* Y₄MgPdZn₂ in R3̄m: DFT (r2SCAN) nearest neighbours (Y–Pd) 2.91 Å, nearest neighbours (Y–Zn) 3.00 Å, nearest neighbours (Y–Mg) 3.19 Å
* Sr₃PtSn₂ in Pnma: DFT (r2SCAN) nearest neighbours (Pt–Sn) 2.73 Å, nearest neighbours (Sr–Pt) 3.21 Å
* La₂BiS in R3̄m: r2SCAN+rVV10 nearest neighbours (La–S) 3.02 Å, nearest neighbours (La–Bi) 3.24 Å
* KFe₂PdBr₈ in Cm: r2SCAN+U+rVV10 nearest neighbours (Fe–Br) 2.33 Å, nearest neighbours (Pd–Br) 2.58 Å, nearest neighbours (K–Br) 3.25 Å
* Rb₂Zn₃F₈ in C2/m: DFT (r2SCAN) nearest neighbours (Zn–F) 2.00 Å, nearest neighbours (Rb–F) 2.69 Å
* CeIrGe in Pnma: DFT (r2SCAN) nearest neighbours (Ir–Ge) 2.57 Å, nearest neighbours (Ce–Ir) 2.91 Å
* KCd₂AcF₈ in I4̄m2: DFT (r2SCAN) nearest neighbours (Cd–F) 2.38 Å, nearest neighbours (Ac–F) 2.50 Å, nearest neighbours (K–F) 2.60 Å
* LaGdNi4In2 in Pmm2: DFT (r2SCAN) nearest neighbours (Ni–Ni) 2.51 Å, nearest neighbours (Ni–In) 2.60 Å, nearest neighbours (La–Ni) 2.67 Å, nearest neighbours (Gd–Ni) 2.68 Å
* Sr2Ir2GaSi in P4mm: DFT (r2SCAN) nearest neighbours (Ir–Si) 2.39 Å, nearest neighbours (Ir–Ga) 2.54 Å, nearest neighbours (Sr–Ga) 3.19 Å, nearest neighbours (Sr–Ir) 3.19 Å
* NaH₂SI in Pmma: r2SCAN+rVV10 nearest neighbours (H–S) 1.35 Å, nearest neighbours (H–I) 2.76 Å, nearest neighbours (Na–S) 2.90 Å
* MgGaAl in P6̄m2: DFT (r2SCAN) nearest neighbours (Ga–Al) 2.63 Å, nearest neighbours (Mg–Mg) 3.03 Å
* Sc₂Pt₄ZnSi₃ in P4̄m2: DFT (r2SCAN) nearest neighbours (Pt–Si) 2.28 Å, nearest neighbours (Pt–Zn) 2.49 Å, nearest neighbours (Sc–Pt) 3.01 Å
* CrPd4Au2 in P1: DFT (r2SCAN) nearest neighbours (Cr–Pd) 2.70 Å, nearest neighbours (Pd–Au) 2.75 Å, nearest neighbours (Pd–Pd) 2.76 Å
* Ca₂NiRh₃ in R3̄m: DFT (r2SCAN) nearest neighbours (Ni–Rh) 2.58 Å, nearest neighbours (Ca–Rh) 3.01 Å
* FePtPaO6 in P-31c: r2SCAN+U nearest neighbours (Pt–O) 2.03 Å, nearest neighbours (Fe–O) 2.05 Å, nearest neighbours (Pa–O) 2.18 Å
* YInS₃ in Ama2: r2SCAN+rVV10 nearest neighbours (In–S) 2.41 Å, nearest neighbours (Y–S) 2.69 Å
* CsAuO₂ in Cmcm: DFT (r2SCAN) nearest neighbours (Au–O) 2.01 Å, nearest neighbours (Cs–O) 2.98 Å
* La₂NiRh₂Si₃ in Amm2: DFT (r2SCAN) nearest neighbours (Ni–Si) 2.37 Å, nearest neighbours (Rh–Si) 2.40 Å, nearest neighbours (La–Si) 3.10 Å
* BaMg₅Sn₂ in Immm: DFT (r2SCAN) nearest neighbours (Mg–Sn) 2.87 Å, nearest neighbours (Ba–Sn) 3.59 Å
* Tl5BrCl4 in R-3m: r2SCAN+rVV10 nearest neighbours (Tl–Cl) 3.18 Å, nearest neighbours (Tl–Br) 3.29 Å
* Mn₂NiGaC in P4/mmm: DFT (r2SCAN) nearest neighbours (Ni–C) 1.89 Å, nearest neighbours (Mn–C) 1.96 Å, nearest neighbours (Mn–Ga) 2.72 Å
* MgGa₂TiO₆ in R3: DFT (r2SCAN) nearest neighbours (Ga–O) 1.89 Å, nearest neighbours (Ti–O) 1.90 Å, nearest neighbours (Mg–O) 2.01 Å
* vacancy-ordered double perovskite Rb₂PtI₆: r2SCAN+rVV10 nearest neighbours (Pt–I) 2.69 Å, nearest neighbours (Rb–I) 3.95 Å
* Eu₂Ir₂GeC in Immm: DFT (r2SCAN) nearest neighbours (Ir–C) 1.87 Å, nearest neighbours (Ir–Ge) 2.49 Å, nearest neighbours (Eu–C) 2.71 Å
* C₂H₆Br₃InSe in Pnma: r2SCAN+rVV10 nearest neighbours (C–H) 1.09 Å, nearest neighbours (C–Se) 1.95 Å, nearest neighbours (In–Br) 2.51 Å
* AmClF in P4/nmm: DFT (r2SCAN) nearest neighbours (Am–F) 2.53 Å, nearest neighbours (Am–Cl) 3.04 Å
* Cs₂NpSe₂Br₂ in I4/mmm: r2SCAN+rVV10 nearest neighbours (Np–Se) 2.75 Å, nearest neighbours (Np–Br) 2.89 Å, nearest neighbours (Cs–Br) 3.62 Å
* HfMn₁₁B in P1: DFT (r2SCAN) nearest neighbours (Mn–B) 2.18 Å, nearest neighbours (Mn–Mn) 2.36 Å, nearest neighbours (Hf–B) 2.64 Å
* ZrNb₃Rh₆ in P2₁/m: DFT (r2SCAN) nearest neighbours (Nb–Rh) 2.66 Å, nearest neighbours (Rh–Rh) 2.69 Å, nearest neighbours (Zr–Rh) 2.73 Å
* ZrGeMoO₆ in P4₂nm: r2SCAN+U nearest neighbours (Ge–O) 1.90 Å, nearest neighbours (Mo–O) 2.02 Å, nearest neighbours (Zr–O) 2.07 Å
* La2YSn7 in Cmmm: DFT (r2SCAN) nearest neighbours (Sn–Sn) 2.91 Å, nearest neighbours (Y–Sn) 3.16 Å, nearest neighbours (La–Sn) 3.31 Å
* Fe4Co3Ir in P4/mmm: DFT (r2SCAN) nearest neighbours (Fe–Co) 2.47 Å, nearest neighbours (Fe–Ir) 2.53 Å